DFT results

## Cs2TlUCl6 (space group P21/c)
r2SCAN+rVV10 results
volume: 35.9 A^3/atom

## Ni2GeSb (space group Pmmn)
r²SCAN results
shear modulus: 53 GPa
elastic modulus: 142 GPa

## monoclinic Sr3Zr4N7 (space group P21/m, monoclinic)
r²SCAN results
shear modulus: 114 GPa
elastic modulus: 273 GPa

## tetragonal Ca2SnTe3 (space group I4/mmm, tetragonal), element: Ca
r²SCAN results
average Ca 2p3/2 screening shift: 1.02 eV

## LiAgZn4Al2O8 (space group Pc), (001) surface
r²SCAN results
surface energy γ: 1.13 J m⁻²

## tetragonal Cd4BeS5 (space group I-4, tetragonal), (310) face
r²SCAN results
surface energy γ: 0.63 J m⁻²

## monoclinic TlBa22BiTh8S56 (space group Cm, monoclinic)
HSE06 results
bandgap calculated with spin–orbit coupling (SOC): 1.71 eV

## rhombohedral LiCuZnTe2 (space group R3m, rhombohedral)
r²SCAN results
enthalpy of formation: -0.55 eV atom⁻¹

## trigonal Ba8RuTa15O48 (space group P312, trigonal)
r²SCAN results
remark: the magnetic order is undecided
maximum local magnetic moment: 1.64 Bohr magnetons
μ_0M_s: 0.03 T
energy of the lowest non-ferromagnetic order relative to the ferromagnetic state: 0.0 meV per magnetic atom

## orthorhombic Co2Se3 (space group Pbcn, orthorhombic)
r2SCAN+rVV10 results
density: 7.44 g/cm^3
energy above the convex hull of competing phases: 44 meV/atom
cohesive energy (E_coh): 3.92 eV atom⁻¹
density of states at the Fermi level: 0.17 per eV per atom

## monoclinic BaIrO3 (space group C2/m, monoclinic)
r²SCAN results
elongation of the equilibrium morphology: 1.33
ECS flatness: 1.01
Wulff area fraction of the main facet family: 34 %
⟨γ⟩_Wulff: 0.85 J m⁻²
energy of formation of a 5 nm nanocrystal: -1.714 eV atom⁻¹
Wulff shape sphericity Ψ: 0.89

## rhombohedral Ca7PbTe8F48 (space group R3m, rhombohedral)
r2SCAN0 results
density: 3.30 g/cm^3

## α-Sn (space group Fd-3m)
r²SCAN results
enthalpy of formation: 0.00 eV atom⁻¹
expt.: formation enthalpy -0.5 kcal/mol (gray, 298 K)

## tetragonal AgNbF6 (space group P42/mcm, tetragonal)
PBEsol results
calculated minimum direct energy gap: 3.07 eV

## rhombohedral RhSeCl (space group R3m, rhombohedral)
r2SCAN+rVV10 results
density: 5.78 g/cm^3
energy above the convex hull of competing phases: -52 meV/atom
cohesive energy (E_coh): 4.04 eV atom⁻¹

## monoclinic Pt3Ag2Au4 (space group Cm, monoclinic)
r2SCAN+rVV10 results
density: 17.89 g/cm^3
energy above the convex hull of competing phases: 74 meV/atom
cohesive energy (E_coh): 4.41 eV atom⁻¹
density of states at the Fermi level: 0.33 per eV per atom

## tetragonal Cu2AuZn2 (space group I4/mmm, tetragonal)
r²SCAN results
volume: 13.5 A^3/atom

## Co8Ge3As5 (space group Pm)
r²SCAN results
enthalpy of formation: -0.18 eV atom⁻¹

## pyrochlore Cd2Ir2O7
r²SCAN results
remark: the magnetic order is undecided
maximum local magnetic moment: 0.45 Bohr magnetons
μ_0M_s: 0.08 T
unsigned degree of spin polarisation at EF: 31 %
energy of the lowest non-ferromagnetic order relative to the ferromagnetic state: -4 meV per magnetic atom

## monoclinic MoTeO6 (space group C2/c, monoclinic), (110) face, on: cation
r2SCAN+U results
remark: with the H2O split
H2O adsorption energy at a metal or metalloid cation site: -1.56 eV
E_ads(H2O) − E_ads(NH3) on a metal or metalloid ion: 0.18 eV

## rhombohedral Ti6Ru6OsAl (space group R-3, rhombohedral), (11-20) face
r²SCAN results
surface energy γ: 3.02 J m⁻²

## tetragonal RhTiVO6 (space group P42nm, tetragonal), (100) face
r2SCAN+U results
surface energy γ: 1.18 J m⁻²

## RbAgTe (space group P-1), (10-1) surface
r2SCAN+rVV10 results
surface energy γ: 0.28 J m⁻²

## AlAs (space group P63mc)
HSE06 results
calculated electronic band gap: 2.30 eV
expt.: AlAs (zincblende, F-43m): band gap 2.15 eV (298 K)